Mg2SiTeSe3 (Cm)
functional: PBEsol
transverse sound velocity vt of the polycrystalline aggregate: 1.660 km s⁻¹
Debye characteristic temperature from elastic data: 182.2 K

Mn3SnN antiperovskite
functional: r²SCAN+rVV10
theoretical band-gap energy: 0.00 eV

NaLiScMnSe4 (P2/m)
functional: PBEsol
average volume per atom: 20.5 A^3/atom

Mg2Cd3O5 (I4/mmm)
functional: mBEEF
remark: doubtful: it includes the strain energy of another functional's geometry
formation energy per atom: -1.77 eV/atom

MgCdZn2S4 (I-42m), +0.75% uniaxial strain parallel to [110]
functional: rMS-RPBEl
average volume per atom: 22.4 A^3/atom

CsKRb2Mg4P4 (I4mm)
functional: r2SCAN
static relative permittivity: 10.3

CoPd7 (Fm-3m)
functional: SOGGA
lowest Γ-point phonon frequency excluding acoustic modes (imaginary reported as negative): 83.79 cm-1

SrPdZn4 (P-6m2)
functional: PBEsol
DOS near EF (about ±0.2 eV): 0.528 states/eV per atom
modulus of rigidity (Hill average): 28.95 GPa
modulus of elasticity (Hill average): 77.15 GPa
elastic constant C11: 101.3 GPa
elastic constant C12: 54.56 GPa
elastic constant C13: 62.33 GPa

K2HgCl4 (C2/m)
functional: r2SCAN
me*: 0.51 m₀

Si4GeSn3 (Cmm2), +4.5% biaxial strain in the (001) plane
functional: PBEsol
average volume per atom: 26.5 A^3/atom

KCl2F (P4/mmm)
functional: PBEsol
elastic constant C11: 35.17 GPa
elastic constant C12: 11.18 GPa
elastic constant C13: 6.25 GPa
elastic constant C33: 92.01 GPa
elastic constant C44: -1.23 GPa

Rb3Na2I5 (Immm)
functional: r2SCAN
remark: doubtful
directionally averaged hole effective mass (harmonic mean): 1.174 m₀